DFT results

Formula; Symmetry; Method; Atomic volume [Å3/atom]
C16H12Br2N4O; Fdd2; r2SCAN+rVV10; 10.5
C18H17FO4; P-1; r2SCAN+rVV10; 8.7